Relaxed structures from a DFT study of these cases:
- P on Si's site with added H near the interface of Si2N2O on Si(001)
- P on Si's site near the interface of Si2N2O on Si(001)

They can include metastable forms and reference structures, such as a clean host or a free molecule. Learned potentials proposed many of the starting structures, and made any amorphous part.

A periodic cell (H9N50O25PSi160, charge +2), relaxed in r2SCAN:
245
Lattice="11.5491 0 0 0 11.5491 0 -0.0578 0.2343 28.0609" pbc="T T T"
O 7.36 7.469 0.111
N 11.325 0.235 0.175
N 3.5 3.336 0.363
Si 9.488 3.916 0.714
Si 6.54 11.483 0.674
Si 1.381 0.335 0.895
Si 5.101 3.704 0.918
Si 5.897 7.629 0.869
Si 1.364 7.771 0.908
Si 9.7 0.103 0.987
Si 10.478 7.814 0.986
Si 2.074 4.029 1.14
Si 1.901 9.812 2.034
Si 5.815 1.814 2.1
Si 9.621 5.878 2.071
Si 5.966 9.645 2.098
Si 9.525 2.071 2.245
Si 5.587 5.712 2.187
Si 9.759 9.679 2.247
Si 1.671 2.093 2.409
Si 1.921 5.988 2.365
Si 7.647 5.824 3.44
Si 3.901 9.766 3.367
Si 3.809 1.925 3.474
Si 7.624 1.998 3.582
Si 11.47 5.786 3.59
Si 7.791 9.628 3.564
Si 0.096 9.758 3.607
Si 11.358 2.052 3.734
Si 3.827 5.938 3.685
Si 7.702 0.043 4.9
Si 3.832 0.055 4.872
Si 3.835 3.89 4.856
Si 7.674 3.948 4.885
Si 7.687 7.715 4.905
Si 11.533 7.778 4.905
Si 3.869 7.91 4.904
Si 11.513 0.086 5
Si 11.476 3.957 5.037
Si 5.76 0.075 6.239
Si 5.746 3.952 6.233
Si 1.929 0.086 6.278
Si 9.581 0.062 6.32
Si 1.93 3.908 6.253
Si 9.544 3.948 6.324
Si 1.925 7.803 6.255
Si 5.773 7.82 6.285
Si 9.609 7.772 6.289
Si 1.923 2.011 7.631
Si 5.766 2.025 7.588
Si 1.939 5.844 7.588
Si 5.741 5.859 7.616
Si 1.899 9.716 7.638
Si 5.768 9.742 7.648
Si 9.584 2.008 7.652
Si 9.592 5.856 7.667
Si 9.581 9.702 7.678
Si -0.014 2.017 8.977
Si 3.85 2.043 8.965
Si 7.658 2.023 8.995
Si 0.015 5.825 8.958
Si 3.824 5.847 8.983
Si 7.658 5.858 9
Si -0.011 9.716 9.011
Si 3.832 9.728 8.995
Si 7.659 9.745 9.043
Si 3.842 0.145 10.331
Si 0.006 7.742 10.301
Si 3.829 7.776 10.312
Si 7.66 7.784 10.333
Si -0.012 0.123 10.359
Si 7.668 0.147 10.402
Si -0.016 3.92 10.368
Si 3.82 3.931 10.374
Si 7.682 3.924 10.38
Si 9.62 7.742 11.619
Si 9.62 0.119 11.723
Si 1.941 0.18 11.708
Si 5.741 3.954 11.735
Si 5.736 7.747 11.67
Si 1.918 7.792 11.667
Si 5.712 0.134 11.753
Si 9.617 3.911 11.75
Si 1.897 3.973 11.764
Si 9.638 9.665 12.933
Si 1.891 9.763 12.947
Si 9.58 5.875 13.041
Si 5.736 9.681 12.965
Si 1.909 5.917 13.101
Si 5.769 5.856 13.095
Si 9.662 1.997 13.164
Si 1.839 2.068 13.194
Si 5.78 2.074 13.171
Si 7.689 9.538 14.201
Si 3.791 9.632 14.272
Si -0.001 9.833 14.283
Si 11.486 6.009 14.38
P 3.793 2.344 14.48
Si 7.689 5.78 14.459
Si 3.859 5.858 14.46
Si 7.739 1.957 14.551
Si -0.027 2.068 14.716
H 3.814 1.111 15.344
Si 7.686 11.365 15.579
Si 7.628 7.744 15.725
Si -0.028 8.002 15.665
Si -0.019 4.217 15.849
Si 3.775 7.802 15.764
Si 7.836 3.906 15.913
Si 11.44 11.503 15.936
Si 3.828 4.11 16.081
Si 3.846 10.991 16.122
Si 9.565 8.224 16.928
Si 5.983 10.619 16.979
Si 1.82 7.851 17.102
Si 5.685 8.124 17.083
Si 5.929 3.644 17.235
Si 9.372 11.126 17.187
Si 9.735 4.426 17.346
Si 1.752 4.65 17.337
Si 1.754 11.072 17.325
O 9.278 1.013 18.007
N 1.671 6.296 18.041
N 1.851 9.418 18.007
N 9.099 9.596 18.056
N 6.09 2.171 18.256
H 10.091 3.338 18.279
O 5.321 7.227 18.431
O 1.499 3.485 18.47
Si 9.772 6.585 18.488
N 1.922 0.652 18.612
N 6.3 4.671 18.624
Si 6.164 0.484 18.77
N 8.253 7.159 19.087
Si 1.721 2.203 19.436
Si 8.856 1.456 19.504
Si 6.645 3.244 19.517
Si 5.501 5.951 19.45
Si 8.297 8.85 19.501
N 4.853 11.201 19.612
Si 3.312 0.333 19.733
Si 1.11 6.546 19.716
N 11.016 7.037 19.664
Si 1.639 9.436 19.727
N 7.506 0.475 19.894
H 7.895 6.679 19.909
O 6.809 9.383 19.928
N 3.371 2.043 19.954
N 8.246 3.015 19.97
N 4.105 5.117 20.006
O 0.06 9.647 20.043
O 10.137 1.158 20.443
N 2.103 7.896 20.358
N 2.508 10.62 20.613
Si 4.116 3.393 20.68
O 5.708 3.094 20.844
N 1.341 5.29 20.789
O 6.279 6.46 20.837
Si 10.836 8.394 20.75
Si 5.512 9.996 20.774
N 0.808 2.478 20.939
N 9.216 8.776 20.96
Si 2.999 5.455 21.262
N 4.728 8.569 21.434
Si 7.497 0.33 21.616
Si 10.847 2.055 21.603
Si 8.437 3.264 21.698
O 10.05 3.488 21.781
Si 1.339 3.884 21.807
Si 3.079 8.116 21.832
N 3.056 3.858 21.887
N 6.026 11.13 21.997
H 7.692 4.438 22.13
Si 5.91 7.436 22.125
O -0.02 8.196 22.202
Si 2.418 10.772 22.295
N 8.72 10.972 22.347
N 8.044 1.767 22.496
N 3.05 6.566 22.53
Si 8.68 9.289 22.508
O 3.613 0.192 22.685
N 7.157 8.479 22.754
O 1.07 11.415 22.85
N 2.603 9.255 23.001
Si 5.123 0.325 23.225
N 10.754 1.417 23.223
Si 9.141 0.71 23.426
N 5.165 2.037 23.384
N 0.8 4.247 23.442
H 6.049 2.523 23.465
N 5.379 6.376 23.471
H 6.767 8.819 23.635
Si 11.098 8.072 23.768
Si 0.814 1.076 23.904
O 7.943 6.061 23.865
N 10.531 6.495 23.938
N 9.73 9.12 23.931
N 2.198 2.118 23.966
Si 3.774 5.964 24.011
Si 3.871 2.602 24.314
N 3.488 4.308 24.45
Si 11.312 5.096 24.426
Si 6.527 5.957 24.621
Si 1.883 3.672 24.684
Si 2.199 9.36 24.661
Si 9.206 5.94 24.825
N 5.385 11.349 24.817
N 0.881 8.219 24.858
N 8.513 11.561 24.912
N 9.867 4.348 25.013
H 1.797 10.704 24.951
H 5.207 10.4 25.121
O 6.547 4.452 25.219
Si 9.199 10.03 25.299
N 3.211 6.785 25.417
O 0.564 0.704 25.462
O 6.431 7.098 25.786
O 3.459 9.297 25.751
N 0.676 5.524 25.869
Si 1.514 6.979 25.883
N 4.125 2.072 25.978
Si 5.408 0.963 26.079
N 6.853 1.945 26.147
O 8.065 9.187 26.117
O 8.917 6.682 26.243
N 9.788 1.736 26.323
N 1.624 3.23 26.347
O 10.406 10.488 26.297
Si 8.251 0.979 26.375
Si 9.755 3.431 26.445
Si 10.972 0.476 26.552
Si 6.867 3.615 26.599
Si 7.697 7.697 26.611
Si 3.554 7.942 26.661
Si 2.939 2.43 27.154
Si 0.791 4.418 27.261
N 8.362 3.879 27.364
N 1.991 7.666 27.399
O 5.444 11.642 27.464
O 5.776 4.241 27.574
H 10.02 8.19 27.634
N 10.78 3.986 27.695
O 4.719 8.024 27.741
O 2.412 1.009 27.797
N 8.139 0.287 28.01

A periodic cell (H9N50O25PSi160, charge +1, net moment 1 μB), relaxed in r2SCAN:
245
Lattice="11.5491 0 0 0 11.5491 0 -0.0578 0.2343 28.0609" pbc="T T T"
O 7.352 7.453 0.098
N 11.322 0.236 0.171
N 3.498 3.327 0.363
Si 9.488 3.917 0.717
Si 6.535 11.481 0.668
Si 1.381 0.33 0.886
Si 5.099 3.697 0.917
Si 5.893 7.617 0.866
Si 1.369 7.763 0.912
Si 9.699 0.097 0.985
Si 10.484 7.798 0.986
Si 2.075 4.02 1.143
Si 1.905 9.803 2.032
Si 5.82 1.803 2.094
Si 9.629 5.864 2.078
Si 5.971 9.633 2.09
Si 9.532 2.06 2.244
Si 5.593 5.697 2.187
Si 9.763 9.665 2.241
Si 1.679 2.077 2.407
Si 1.934 5.974 2.365
Si 7.654 5.796 3.441
Si 3.909 9.74 3.367
Si 3.817 1.901 3.473
Si 7.631 1.972 3.58
Si 11.485 5.754 3.588
Si 7.797 9.598 3.559
Si 0.101 9.729 3.605
Si 11.367 2.023 3.733
Si 3.837 5.911 3.689
Si 3.849 3.859 4.859
Si 7.687 3.916 4.887
Si 0.002 7.741 4.901
Si 7.701 7.682 4.903
Si 3.885 7.879 4.906
Si 3.846 11.575 4.871
Si 7.715 11.561 4.895
Si 11.526 0.054 4.999
Si 11.493 3.925 5.038
Si 5.761 3.912 6.237
Si 5.777 11.583 6.24
Si 1.946 3.867 6.257
Si 9.56 3.905 6.324
Si 9.629 7.713 6.283
Si 1.941 7.757 6.255
Si 5.79 7.776 6.287
Si 1.943 11.593 6.278
Si 9.595 11.566 6.319
Si 1.944 1.967 7.634
Si 5.787 1.982 7.591
Si 1.961 5.798 7.595
Si 5.761 5.814 7.623
Si 1.921 9.667 7.635
Si 5.793 9.695 7.646
Si 9.605 1.963 7.65
Si 9.613 5.802 7.68
Si 9.609 9.639 7.659
Si 0.006 1.963 8.98
Si 3.873 1.986 8.969
Si 7.683 1.97 8.996
Si 0.04 5.76 8.971
Si 3.847 5.789 8.992
Si 7.676 5.794 9.016
Si 0.008 9.654 9.002
Si 3.856 9.671 8.991
Si 7.699 9.67 9.025
Si 0.026 7.684 10.303
Si 3.853 7.719 10.315
Si 7.678 7.723 10.345
Si 0.017 11.605 10.346
Si 3.875 11.629 10.327
Si 0.026 3.852 10.389
Si 3.85 3.869 10.385
Si 7.7 3.859 10.402
Si 7.724 11.615 10.364
Si 9.644 7.695 11.627
Si 1.961 0.098 11.693
Si 1.939 7.719 11.666
Si 5.752 7.665 11.687
Si 5.786 11.561 11.697
Si 9.657 11.626 11.716
Si 5.758 3.839 11.766
Si 1.942 3.863 11.796
Si 9.649 3.868 11.76
Si 9.647 9.627 12.931
Si 1.92 9.689 12.942
Si 5.727 9.601 12.979
Si 5.842 1.893 13.129
Si 1.933 5.838 13.089
Si 5.775 5.764 13.107
Si 9.604 5.833 13.06
Si 1.952 1.933 13.221
Si 9.73 1.958 13.169
Si 7.699 9.499 14.2
Si 3.787 9.588 14.318
Si 0.013 9.823 14.266
Si -0.026 5.994 14.392
P 3.942 1.786 14.504
Si 7.793 1.902 14.526
Si 3.856 5.712 14.47
Si 7.704 5.744 14.47
Si 0.054 2.035 14.72
Si 7.688 11.332 15.578
Si 7.618 7.715 15.739
Si -0.025 8.012 15.667
Si 3.978 3.71 15.808
Si 3.755 7.707 15.755
Si 7.89 3.864 15.906
Si 0.085 4.21 15.865
Si 3.828 11.359 15.866
Si 11.444 11.486 15.937
Si 9.562 8.209 16.933
Si 5.878 10.667 16.885
Si 5.651 8.144 17.044
Si 1.81 7.92 17.12
Si 5.951 3.578 17.179
H 3.163 4.775 17.18
Si 9.369 11.115 17.177
Si 9.795 4.42 17.347
Si 1.814 11.15 17.261
Si 1.679 4.811 17.499
O 9.279 1.008 17.997
N 1.91 9.5 17.991
N 1.527 6.44 18.126
N 9.088 9.589 18.054
N 6.101 2.152 18.247
H 10.127 3.335 18.295
O 5.31 7.26 18.42
O 1.46 3.557 18.533
Si 9.762 6.596 18.522
N 1.92 0.704 18.593
N 6.236 4.658 18.57
Si 6.159 0.466 18.729
N 8.229 7.165 19.096
Si 1.706 2.238 19.439
Si 5.474 5.964 19.403
Si 8.84 1.464 19.484
Si 6.616 3.252 19.487
Si 8.267 8.863 19.485
N 4.835 11.22 19.593
Si 3.304 0.375 19.715
Si 1.627 9.505 19.703
Si 1.04 6.637 19.795
N 10.941 7.071 19.756
N 7.499 0.468 19.875
N 8.219 3.026 19.948
H 7.868 6.692 19.921
O 6.774 9.392 19.905
N 3.356 2.08 19.96
N 4.073 5.152 19.991
O 0.036 9.691 20
O 10.116 1.186 20.441
N 2.061 7.971 20.39
N 2.487 10.679 20.614
Si 4.097 3.436 20.666
Si 5.486 10.018 20.749
O 5.689 3.132 20.826
N 1.311 5.343 20.815
O 6.245 6.464 20.811
Si 10.795 8.476 20.757
N 0.793 2.507 20.953
N 9.176 8.842 20.954
Si 2.978 5.496 21.253
N 4.706 8.593 21.422
Si 7.479 0.347 21.597
Si 10.825 2.087 21.598
Si 8.409 3.285 21.671
O 10.021 3.516 21.772
Si 1.322 3.92 21.809
Si 3.059 8.159 21.838
N 3.039 3.9 21.88
N 6.004 11.149 21.978
H 7.663 4.458 22.101
Si 5.885 7.446 22.094
O 11.498 8.303 22.212
Si 2.405 10.812 22.295
N 8.69 10.998 22.362
N 8.019 1.791 22.479
N 3.035 6.604 22.528
Si 8.642 9.316 22.509
O 3.596 0.23 22.698
N 7.131 8.486 22.743
O 1.05 11.438 22.859
N 2.603 9.3 23.013
Si 5.116 0.35 23.212
N 10.729 1.447 23.22
Si 9.113 0.743 23.423
N 5.156 2.062 23.376
H 6.037 2.554 23.446
N 0.789 4.273 23.448
N 5.367 6.383 23.452
H 6.739 8.796 23.634
O 7.935 6.075 23.843
Si 11.078 8.116 23.771
Si 0.792 1.108 23.899
N 10.53 6.526 23.927
N 9.688 9.136 23.942
N 2.183 2.143 23.962
Si 3.762 5.986 23.998
Si 3.859 2.621 24.303
N 3.48 4.33 24.447
Si 11.307 5.128 24.43
Si 6.518 5.977 24.6
Si 1.875 3.694 24.682
Si 2.192 9.396 24.67
Si 9.198 5.968 24.804
N 5.387 11.373 24.803
N 0.868 8.253 24.86
N 8.496 11.593 24.917
N 9.86 4.379 25.011
H 1.79 10.737 24.974
H 5.229 10.42 25.104
O 6.547 4.48 25.22
Si 9.171 10.059 25.302
N 3.2 6.81 25.405
O 0.547 0.735 25.458
O 6.422 7.131 25.755
O 3.45 9.319 25.763
N 0.667 5.551 25.874
Si 1.504 7.006 25.877
N 4.114 2.083 25.967
Si 5.404 0.98 26.071
O 8.043 9.22 26.135
N 6.844 1.969 26.153
O 8.905 6.714 26.218
N 9.779 1.762 26.33
N 1.621 3.252 26.345
O 10.39 10.511 26.29
Si 8.243 1.004 26.381
Si 9.748 3.458 26.441
Si 10.96 0.497 26.549
Si 6.862 3.639 26.598
Si 7.682 7.718 26.598
Si 3.548 7.955 26.658
Si 2.931 2.436 27.146
Si 0.789 4.436 27.263
N 8.357 3.902 27.365
N 1.988 7.676 27.397
O 5.443 11.65 27.452
O 5.765 4.255 27.572
H 10.032 8.165 27.631
N 10.777 4.004 27.691
O 4.715 8.014 27.738
O 2.401 1.01 27.779
N 8.136 0.295 28.008

A periodic cell (H9N50O25PSi160), relaxed in r2SCAN:
245
Lattice="11.5491 0 0 0 11.5491 0 -0.0578 0.2343 28.0609" pbc="T T T"
O 7.357 7.467 0.103
N 11.326 0.236 0.17
N 3.501 3.327 0.365
Si 9.493 3.912 0.72
Si 6.538 11.481 0.668
Si 1.385 0.331 0.887
Si 5.102 3.695 0.921
Si 5.895 7.621 0.867
Si 1.371 7.764 0.916
Si 9.701 0.094 0.985
Si 10.486 7.795 0.99
Si 2.077 4.017 1.145
Si 1.907 9.802 2.036
Si 5.821 1.8 2.098
Si 9.632 5.858 2.08
Si 5.971 9.633 2.094
Si 9.533 2.054 2.247
Si 5.595 5.696 2.185
Si 9.764 9.662 2.243
Si 1.681 2.074 2.411
Si 1.938 5.971 2.365
Si 7.655 5.788 3.441
Si 3.909 9.735 3.373
Si 3.818 1.893 3.479
Si 7.633 1.964 3.585
Si 11.489 5.744 3.586
Si 7.798 9.592 3.563
Si 0.102 9.723 3.608
Si 11.369 2.014 3.737
Si 3.84 5.904 3.691
Si 3.85 3.853 4.864
Si 7.687 3.909 4.89
Si 0.005 7.729 4.898
Si 7.702 7.672 4.903
Si 3.885 7.87 4.909
Si 3.844 11.568 4.879
Si 7.714 11.552 4.902
Si 11.525 0.045 5.006
Si 11.494 3.918 5.04
Si 5.762 3.902 6.243
Si 5.776 11.572 6.248
Si 1.945 3.856 6.263
Si 9.561 3.895 6.326
Si 1.94 7.744 6.257
Si 9.633 7.694 6.278
Si 5.791 7.763 6.289
Si 1.941 11.582 6.287
Si 9.594 11.552 6.328
Si 1.943 1.957 7.642
Si 5.786 1.971 7.599
Si 1.96 5.786 7.602
Si 5.761 5.803 7.63
Si 1.918 9.651 7.64
Si 9.607 1.954 7.654
Si 9.614 5.79 7.686
Si 9.611 9.612 7.654
Si 5.79 9.679 7.651
Si 0.005 1.953 8.99
Si 3.871 1.973 8.978
Si 7.686 1.954 8.999
Si 0.039 5.744 8.983
Si 3.846 5.773 9
Si 7.677 5.776 9.022
Si 0.002 9.637 9.006
Si 7.703 9.635 9.019
Si 3.851 9.651 8.996
Si 0.017 7.67 10.312
Si 3.843 7.7 10.328
Si 0.018 11.59 10.348
Si 3.873 11.608 10.328
Si 7.743 11.58 10.34
Si 0.035 3.84 10.408
Si 7.697 3.844 10.41
Si 3.849 3.857 10.396
Si 7.66 7.697 10.361
Si 9.631 7.684 11.637
Si 5.731 7.619 11.715
Si 1.927 7.701 11.682
Si 5.813 11.52 11.655
Si 1.956 11.645 11.696
Si 9.658 11.619 11.719
Si 1.951 3.839 11.822
Si 5.759 3.796 11.776
Si 9.648 3.856 11.768
Si 9.646 9.621 12.938
Si 1.919 9.684 12.94
Si 5.724 9.582 12.968
Si 5.831 1.818 13.09
Si 5.725 5.707 13.145
Si 1.91 5.823 13.113
Si 9.582 5.823 13.071
Si 2.032 1.905 13.246
Si 9.738 1.951 13.184
Si 7.691 9.5 14.201
Si 3.789 9.596 14.314
Si 0.016 9.819 14.272
Si 11.495 5.978 14.41
P 4.021 1.787 14.463
Si 7.774 1.898 14.506
Si 3.799 5.7 14.537
Si 7.673 5.738 14.474
Si 0.079 2.047 14.713
Si 7.688 11.337 15.578
Si 3.759 7.734 15.733
Si 7.606 7.717 15.739
Si -0.018 8.008 15.674
Si 3.84 11.401 15.792
Si 7.793 3.855 15.905
Si 0.051 4.207 15.9
Si 11.456 11.499 15.933
Si 3.673 4.105 16.318
H 2.843 2.856 16.36
Si 9.56 8.213 16.923
Si 5.86 10.698 16.872
Si 5.643 8.169 17.047
Si 1.839 7.937 17.115
Si 5.855 3.659 17.24
Si 9.378 11.118 17.167
Si 1.846 11.175 17.235
Si 9.734 4.41 17.328
Si 1.788 4.822 17.461
O 9.286 1.008 18
N 1.931 9.524 17.985
N 1.603 6.451 18.121
N 9.094 9.593 18.052
N 6.071 2.199 18.275
H 10.075 3.345 18.295
O 5.315 7.285 18.433
Si 9.756 6.593 18.503
N 1.939 0.731 18.579
O 1.462 3.616 18.569
N 6.291 4.704 18.624
Si 6.149 0.503 18.721
N 8.236 7.173 19.102
Si 1.722 2.273 19.422
Si 5.494 5.997 19.425
Si 8.848 1.472 19.482
Si 6.632 3.279 19.509
Si 8.275 8.87 19.479
N 4.839 11.24 19.596
Si 3.306 0.398 19.707
N 10.959 7.075 19.724
Si 1.637 9.522 19.691
Si 1.063 6.643 19.766
N 7.497 0.488 19.871
H 7.888 6.701 19.931
O 6.787 9.407 19.916
N 3.367 2.102 19.965
N 8.233 3.029 19.964
N 4.093 5.176 20.007
O 0.047 9.697 20
O 10.122 1.194 20.446
N 2.071 7.988 20.384
N 2.488 10.702 20.61
Si 4.11 3.456 20.673
Si 10.809 8.469 20.739
Si 5.493 10.038 20.742
N 1.319 5.371 20.824
O 6.258 6.499 20.835
O 5.702 3.156 20.852
N 0.804 2.522 20.952
N 9.19 8.842 20.951
Si 2.986 5.514 21.257
N 4.711 8.62 21.433
Si 7.485 0.362 21.591
Si 10.839 2.097 21.595
Si 8.423 3.292 21.678
O 10.034 3.525 21.785
Si 1.328 3.939 21.8
Si 3.062 8.175 21.832
N 3.045 3.918 21.885
N 6.014 11.164 21.98
H 7.682 4.469 22.11
Si 5.891 7.477 22.109
O -0.045 8.289 22.202
Si 2.409 10.826 22.288
N 8.699 11.009 22.354
N 8.026 1.8 22.488
N 3.044 6.623 22.533
Si 8.656 9.327 22.499
O 3.602 0.234 22.709
N 7.142 8.508 22.757
O 1.058 11.449 22.863
N 2.598 9.313 23.008
Si 5.124 0.356 23.212
N 10.738 1.456 23.221
Si 9.122 0.75 23.418
N 5.167 2.067 23.386
H 6.046 2.564 23.428
N 0.798 4.285 23.451
N 5.372 6.405 23.465
H 6.752 8.842 23.639
Si 11.086 8.116 23.76
Si 0.798 1.12 23.898
O 7.939 6.085 23.852
N 10.533 6.53 23.933
N 9.704 9.146 23.933
N 2.192 2.151 23.965
Si 3.767 6 23.998
Si 3.868 2.631 24.304
Si 11.313 5.133 24.433
N 3.491 4.34 24.45
Si 6.522 5.987 24.607
Si 1.885 3.702 24.678
Si 2.191 9.402 24.663
Si 9.203 5.971 24.81
N 5.394 11.376 24.805
N 0.873 8.253 24.855
N 8.505 11.594 24.914
N 9.865 4.382 25.014
H 1.78 10.736 24.982
H 5.218 10.426 25.105
O 6.551 4.488 25.224
Si 9.185 10.062 25.294
N 3.202 6.812 25.412
O 0.555 0.749 25.46
O 6.429 7.133 25.77
O 3.453 9.323 25.757
N 0.663 5.561 25.884
Si 1.505 7.012 25.879
N 4.12 2.088 25.97
Si 5.409 0.984 26.069
O 8.06 9.22 26.132
N 6.851 1.971 26.152
O 8.912 6.713 26.228
N 9.783 1.763 26.331
N 1.629 3.262 26.343
O 10.403 10.514 26.285
Si 8.248 1.003 26.378
Si 9.753 3.459 26.442
Si 10.967 0.501 26.548
Si 6.868 3.64 26.598
Si 7.693 7.723 26.604
Si 3.549 7.963 26.658
Si 2.935 2.44 27.144
Si 0.793 4.44 27.265
N 8.362 3.903 27.366
N 1.988 7.688 27.398
O 5.446 11.654 27.452
O 5.769 4.25 27.575
H 10.037 8.165 27.635
N 10.782 4 27.693
O 4.716 8.024 27.738
O 2.401 1.014 27.777
N 8.139 0.293 28.006

A periodic cell (H9N50O25PSi160), relaxed in r2SCAN:
245
Lattice="11.5491 0 0 0 11.5491 0 -0.0578 0.2343 28.0609" pbc="T T T"
O 7.348 7.461 0.093
N 11.322 0.236 0.165
N 3.497 3.324 0.359
Si 9.489 3.916 0.719
Si 6.534 11.482 0.664
Si 1.38 0.329 0.882
Si 5.097 3.694 0.918
Si 5.891 7.618 0.864
Si 1.367 7.761 0.912
Si 9.698 0.095 0.98
Si 10.482 7.795 0.987
Si 2.073 4.016 1.14
Si 1.904 9.801 2.032
Si 5.819 1.8 2.095
Si 9.629 5.861 2.081
Si 5.969 9.633 2.089
Si 9.532 2.056 2.244
Si 5.592 5.696 2.186
Si 9.762 9.664 2.24
Si 1.679 2.073 2.406
Si 1.934 5.97 2.363
Si 7.653 5.79 3.443
Si 3.908 9.736 3.37
Si 3.816 1.895 3.477
Si 7.632 1.967 3.582
Si 11.487 5.747 3.589
Si 7.796 9.594 3.56
Si 0.1 9.725 3.606
Si 11.368 2.016 3.735
Si 3.837 5.906 3.69
Si 3.849 3.854 4.863
Si 7.687 3.91 4.89
Si 0.003 7.734 4.901
Si 7.701 7.677 4.905
Si 3.885 7.873 4.909
Si 3.845 11.569 4.877
Si 7.715 11.555 4.9
Si 11.526 0.048 5.005
Si 11.493 3.919 5.04
Si 5.762 3.905 6.242
Si 5.778 11.576 6.247
Si 1.946 3.859 6.262
Si 9.561 3.897 6.327
Si 1.941 7.749 6.259
Si 9.63 7.702 6.283
Si 5.791 7.768 6.291
Si 1.943 11.584 6.286
Si 9.595 11.556 6.326
Si 1.945 1.959 7.641
Si 5.788 1.974 7.598
Si 1.962 5.789 7.601
Si 5.762 5.806 7.631
Si 1.922 9.657 7.642
Si 9.606 1.955 7.656
Si 9.614 5.794 7.685
Si 9.611 9.624 7.663
Si 5.795 9.685 7.653
Si 0.007 1.955 8.988
Si 3.874 1.978 8.977
Si 7.684 1.961 9.004
Si 0.04 5.749 8.98
Si 3.848 5.777 9.001
Si 7.678 5.783 9.024
Si 0.008 9.641 9.011
Si 3.858 9.657 8.998
Si 7.703 9.651 9.032
Si 0.027 7.671 10.315
Si 3.853 7.706 10.327
Si 3.878 11.616 10.331
Si 0.032 3.843 10.401
Si 3.853 3.86 10.397
Si 7.7 3.85 10.414
Si 7.671 7.706 10.362
Si 0.019 11.595 10.352
Si 7.732 11.599 10.363
Si 9.643 7.682 11.64
Si 5.744 7.633 11.712
Si 1.94 7.699 11.681
Si 5.797 11.544 11.69
Si 1.963 11.64 11.697
Si 9.66 11.625 11.725
Si 5.761 3.825 11.781
Si 1.947 3.853 11.812
Si 9.652 3.86 11.769
Si 9.646 9.623 12.934
Si 1.922 9.679 12.942
Si 5.721 9.586 12.978
Si 5.842 1.863 13.122
Si 1.956 5.824 13.116
Si 9.603 5.821 13.078
Si 1.981 1.917 13.233
Si 9.742 1.958 13.189
Si 5.744 5.735 13.152
Si 7.694 9.489 14.2
Si 3.785 9.566 14.324
Si 0.014 9.826 14.265
Si -0.018 5.985 14.4
P 3.971 1.785 14.493
Si 7.792 1.903 14.528
Si 3.843 5.622 14.548
Si 7.696 5.722 14.483
Si 0.08 2.059 14.734
Si 7.687 11.328 15.572
Si 3.746 7.676 15.742
Si 7.614 7.704 15.74
Si -0.022 8.015 15.663
Si 3.83 11.364 15.833
Si 7.846 3.85 15.935
Si 0.133 4.233 15.909
Si 11.453 11.497 15.932
Si 3.714 3.618 15.964
Si 9.563 8.206 16.926
Si 5.869 10.664 16.871
Si 5.637 8.139 17.034
Si 1.81 7.92 17.122
Si 5.844 3.581 17.157
Si 9.371 11.112 17.165
Si 1.83 11.161 17.248
Si 9.8 4.419 17.338
Si 1.863 4.809 17.45
H 3.34 5.144 17.356
O 9.275 1.006 17.985
N 1.918 9.513 17.986
N 9.089 9.589 18.049
N 1.509 6.452 18.109
N 6.076 2.151 18.242
H 10.136 3.348 18.305
O 5.307 7.277 18.428
Si 9.761 6.59 18.514
N 1.936 0.722 18.582
O 1.552 3.619 18.56
N 6.208 4.661 18.558
Si 6.147 0.471 18.713
N 8.228 7.167 19.09
Si 1.735 2.266 19.419
Si 5.466 5.969 19.395
Si 8.83 1.469 19.465
Si 6.603 3.259 19.461
Si 8.267 8.862 19.474
N 4.83 11.215 19.584
Si 3.303 0.38 19.71
Si 1.629 9.507 19.694
Si 1.034 6.633 19.765
N 10.933 7.068 19.758
N 7.492 0.469 19.863
N 8.208 3.029 19.93
H 7.865 6.692 19.912
O 6.776 9.392 19.908
N 3.366 2.077 19.987
N 4.072 5.165 20.01
O 0.038 9.691 19.997
O 10.103 1.191 20.431
N 2.057 7.973 20.385
N 2.483 10.685 20.611
Si 4.099 3.446 20.673
Si 10.796 8.473 20.747
Si 5.482 10.02 20.736
O 5.695 3.147 20.823
N 1.301 5.362 20.822
O 6.244 6.47 20.807
N 0.788 2.521 20.931
N 9.177 8.845 20.949
Si 2.967 5.506 21.255
N 4.701 8.599 21.423
Si 7.473 0.351 21.581
Si 10.822 2.097 21.575
Si 8.399 3.289 21.648
O 10.011 3.521 21.759
Si 1.312 3.931 21.792
Si 3.052 8.163 21.83
N 3.029 3.908 21.881
N 5.999 11.152 21.97
H 7.661 4.464 22.088
Si 5.883 7.451 22.084
O 11.495 8.307 22.209
Si 2.4 10.815 22.288
N 8.681 11.003 22.355
N 8.011 1.796 22.467
N 3.027 6.613 22.533
Si 8.639 9.32 22.498
O 3.59 0.224 22.717
N 7.13 8.488 22.74
O 1.045 11.439 22.856
N 2.595 9.303 23.009
Si 5.116 0.35 23.205
N 10.726 1.456 23.203
Si 9.108 0.752 23.406
N 5.154 2.062 23.372
H 6.033 2.56 23.416
N 0.782 4.274 23.445
N 5.364 6.388 23.449
H 6.734 8.807 23.626
O 7.934 6.079 23.843
Si 11.075 8.121 23.764
Si 0.784 1.115 23.885
N 10.528 6.531 23.928
N 9.685 9.142 23.936
N 2.179 2.144 23.959
Si 3.759 5.991 23.992
Si 3.856 2.624 24.294
N 3.478 4.332 24.446
Si 11.305 5.131 24.426
Si 6.515 5.984 24.595
Si 1.872 3.695 24.672
Si 2.188 9.399 24.663
Si 9.196 5.974 24.803
N 5.395 11.377 24.8
N 0.864 8.256 24.859
N 8.499 11.603 24.909
N 9.857 4.385 25.012
H 1.783 10.738 24.974
H 5.234 10.424 25.099
O 6.545 4.489 25.224
Si 9.17 10.066 25.291
O 0.538 0.743 25.446
N 3.198 6.81 25.406
O 6.419 7.138 25.752
O 3.447 9.321 25.76
N 0.661 5.556 25.875
Si 1.5 7.01 25.874
N 4.112 2.084 25.961
Si 5.404 0.984 26.064
O 8.041 9.228 26.13
N 6.844 1.975 26.151
O 8.902 6.721 26.217
N 9.777 1.767 26.332
N 1.62 3.256 26.339
O 10.386 10.515 26.286
Si 8.242 1.008 26.375
Si 9.747 3.464 26.44
Si 10.958 0.501 26.542
Si 6.862 3.644 26.597
Si 7.68 7.727 26.593
Si 3.544 7.957 26.655
Si 2.929 2.437 27.138
Si 0.789 4.439 27.259
N 8.356 3.907 27.366
N 1.984 7.68 27.396
O 5.442 11.656 27.448
O 5.763 4.254 27.574
H 10.031 8.163 27.632
N 10.777 4.006 27.691
O 4.71 8.016 27.737
O 2.397 1.011 27.772
N 8.134 0.296 28.003
